At the r2SCAN meta-GGA level, Cu<sub>6</sub>MnSe<sub>8</sub>Ta [F-43m] shows an incompressibility of 36 GPa.
According to r2SCAN shifted to the HSE06 gap, aramayoite (Ag<sub>3</sub>BiS<sub>6</sub>Sb<sub>2</sub>) has a refractive index extrapolated to infinite wavelength of 3.10, an electronic dielectric constant of 9.59, a RI at 589 nm of 3.66, a zero-frequency electronic birefringence Δn(0) of 0.122, a double refraction for 589 nm light of 0.185 and a direct absorption onset at α = 1 μm⁻¹ of 2.11 eV.
According to r2SCAN meta-GGA, Y4Ir3Ag [R-3m] has a modulus of rigidity of 43.4 GPa, a Young modulus of 116 GPa, a negative ratio of transverse to axial strain of 0.34, a density of 10.4 g/cc, a bulk modulus under hydrostatic loading of 120 GPa and an elastic anisotropy index Aᵁ of 0.08.
According to r2SCAN+rVV10, Br<sub>2</sub>CuFK [P2<sub>1</sub>/m] has an electron effective mass m<sub>n</sub>* (density of states) of 4.3 m_e, an effective DOS N<sub>c</sub> (T = 300 K) of 2.2e+20 cm⁻³, a CB1–CB2 separation within the CBM spin channel of 0.03 eV, a hole effective mass m<sub>h</sub>* of 3.0 m_e, a m<sub>dh</sub>* of 4.8 m_e and a N<sub>V</sub> (300 K) of 2.6e+20 cm⁻³.